Calculated properties

Crystal	Symmetry	System	Method	Remark	Substitution energy [eV]
NbRhNi4	F-43m	Pd substituting for Rh, 1 in 4	rev-vdW-DF2	doubtful: it includes the strain energy of another functional's geometry	-0.21
Ru2Al3	I4/mmm, tetragonal	Pt_Ru defect, 1-in-10 replacement	vdW-DF3-opt1	doubtful: it includes the strain energy of another functional's geometry	-0.84
YbCuSb	Cmc21, orthorhombic	Bi_Sb defect, 1-in-8 replacement	HSE06	doubtful: it includes the strain energy of another functional's geometry	0.54
Pd2Si	P31m	Na substituting for Si (site 2 of 2), 1 in 9	revTPSS	doubtful: it includes the strain energy of another functional's geometry	2.55
Pd9AgSn2	P4/mmm, tetragonal	Co_Pd defect (site 2 of 4), 1-in-18 replacement	optB88-vdW	doubtful: it includes the strain energy of another functional's geometry	1.09
La3Pt4Ga4	C2/m	Ni substituting for Pt (6-fold site), 1 in 12	HSE06	doubtful: it includes the strain energy of another functional's geometry	1.56
Hf2Ni9As	P4/mmm, tetragonal	P_As defect, 1-in-4 replacement	PBEsol	-	-0.42
Sc6ZrSe8	I4/mmm	Te substituting for Se (6-fold site), 1 in 16	PBEsol	-	1.41
Hf3Ta4NbC8	P2/m, monoclinic	Bi_Ta defect (site 1 of 3), 1-in-8 replacement	r²SCAN	-	7.89
UIrSi3	I4mm, tetragonal	Pd_Ir defect, 1-in-5 replacement	PET-OMat-S (machine-learned potential)	-	1.04
Pt3S2Se4	-	Te_Se defect (site 1 of 2) in a sheet, 1-in-12 replacement	LDA	doubtful: it includes the strain energy of another functional's geometry	0.18
Cd4Hg2Se5Te	P3m1, trigonal	Al_Hg defect (site 2 of 2), 1-in-6 replacement	PET-OMat-S (machine-learned potential)	-	-1.16
TiSn3S4Se4	Pm	Al substituting for Sn (site 3 of 3), 1 in 6	r²SCAN+D3(BJ)	-	-0.68
NbVC	P3m1, trigonal	Ge_C defect (next to 6 V), 1-in-12 replacement	PET-MAD-S 1.6 (machine-learned potential)	-	3.66
Hf5Te4	I4/m	Mn substituting for Hf (13-fold site), 1 in 15	r²SCAN+rVV10	doubtful: it includes the strain energy of another functional's geometry	1.06
LaYOs4	F-43m	Sr substituting for Y, 1 in 4	r²SCAN	-	1.79
double perovskite Sr2AlTaO6	Fm-3m, cubic	Hg_Al defect, 1-in-4 replacement	PET-OMat-S (machine-learned potential)	-	9.92
Pb7STe6	C2/m	Na substituting for Pb (site 4 of 4), 1 in 21	PBEsol	-	-0.36
CaYZn10	Pmmm	Hg substituting for Zn (site 2 of 5), 1 in 20	LDA	doubtful: it includes the strain energy of another functional's geometry	-0.03
Y4O	Pm-3m, cubic	Hf_Y defect (12-fold site), 1-in-32 replacement	PET-MAD-S 1.6 (machine-learned potential)	-	0.42
Zn7S3Se4	R3m, rhombohedral	P_Se defect (site 2 of 4), 1-in-12 replacement	r²SCAN+rVV10	-	2.01
Ta2GaC MAX phase	P63/mmc	Cl substituting for C, 1 in 8	HSE06	-	5.46
Na3InCl6	R3, rhombohedral	Pb_Na defect (site 3 of 3), 1-in-9 replacement	PBEsol+D3(BJ)	doubtful: it includes the strain energy of another functional's geometry	2.92
Sc5Si3	P63/mcm	Ni substituting for Si, 1 in 12	r²SCAN	-	1.73
Ga2Al4N3P3	P3m1, trigonal	In_Ga defect (4-fold site), 1-in-8 replacement	PBEsol	-	1.21
SrIrZnO5	C2/c, monoclinic	Ga_Zn defect, 1-in-4 replacement	r²SCAN	-	-1.98
IrCoPt	I4mm, tetragonal	Au_Ir defect, 1-in-18 replacement	SOGGA	doubtful: it includes the strain energy of another functional's geometry	0.57
Si6Ge5Sn	Pm, monoclinic	B_Si defect (site 4 of 6), 1-in-24 replacement	HSE06	-	1.09
Sc2Pt8As	P4/mmm, tetragonal	P_As defect, 1-in-4 replacement	PBEsol	-	-0.74
TiAlN	I-4m2	Zr substituting for Ti, 1 in 10	SevenNet-0 (machine-learned potential)	-	0.24
PtPdSn4	P4/mmm, tetragonal	Au_Pt defect, 1-in-4 replacement	PET-OMat-S (machine-learned potential)	-	1.04
LiCaSb	Pnma, orthorhombic	Ni_Li defect, 1-in-8 replacement	SevenNet-l3i5 (machine-learned potential)	-	1.01